DFT results

Ac₅Ni₂Pd₂In in P4/mbm by DFT (r2SCAN) -> V/N 27.8 Å3/atom
Al4Sb3As in Pmn21 by r²SCAN+rVV10 -> G-modulus 34 GPa, elastic modulus 86 GPa
Gd₈RuTa₇O₃₂ in C2 by DFT (r2SCAN) (remark: the magnetic order is undecided) -> net magnetic moment μ 0.06 Bohr magnetons per atom
BiAlO₃ in I4/m by DFT (r2SCAN) -> V/N 12.7 Å3/atom
RbGa₃ in I4̄m2 by hybrid DFT (HSE06) -> calculated E_g (direct) 0.77 eV, calculated SOC-corrected band gap 0.55 eV
Fe₂O₂(TeO₃) in P1̄ by r²SCAN+U -> G-modulus 26 GPa, elastic modulus 67 GPa
Na₇Bi₂Nb₅O₂₁ in R3, (0001) face by DFT (r2SCAN) -> surface energy γ 0.42 J/m2
Ag2HgSiO4 in Cc, no spin by DFT (r2SCAN) -> enthalpy of formation -1.22 eV atom⁻¹
KGaTe₂ in I4/mcm by r²SCAN+rVV10 -> bulk modulus B 23 GPa
LiNdS₂ in R3̄m by DFT (r2SCAN) -> r2SCAN-calculated ε_inf 5.60
HgSn₁₂Se₂₄ in R3̄ by DFT-PBEsol -> bulk modulus B 23 GPa
SnV₂O₇ in Pa3̄ by r²SCAN+U -> net magnetic moment μ 0.00 Bohr magnetons per atom
Ba₉Sb₂Te₆ in R3̄ by hybrid DFT (HSE06) -> calculated E_g (direct) 1.63 eV
NbIn₃₁Sn₁₅SbTe₁₆ in P1 by r²SCAN+rVV10 (remark: the magnetic order is undecided) -> net magnetic moment μ 0.00 Bohr magnetons per atom
SmPd₂Al₃ in P6/mmm, (112̄1) face by DFT (r2SCAN) -> surface energy γ 1.57 J/m2
W2MoTe4 in P-1 by r²SCAN+rVV10 -> G-modulus 17 GPa, elastic modulus 46 GPa